* B2PSb (space group R3m): hybrid DFT (HSE06) computed band gap 0.85 eV
* PbTe2 (space group I4/mcm), +4.5% shear strain between [110] and [001]: hybrid DFT (HSE06) energy relative to the unstrained cell 4.441 meV/atom, shear stress 0.955 GPa
* Al3Ga2P3As2 (space group R3m): DFT (r2SCAN) lattice constant a 3.925 Å, lattice constant c 48.06 Å, density 3.598 g/cm³, mean distance to the nearest neighbour 2.388 Å, shortest distance from P to its first shell of neighbours 2.365 Å, longest distance from P to its first shell of neighbours 2.391 Å
* Al2MoW5 (space group P-4m2): DFT (r2SCAN) volume 15.3 Å³/atom